Computed values

formula & symmetry & theory & remark & hole conductivity effective mass (directional harmonic mean) [m₀] \\
\hline
AsISrZn & Pmm2 & PBE+D3(BJ) & doubtful & 2.523 \\
NbO6Pb2Sc & Amm2 & PBEsol & - & 0.564 \\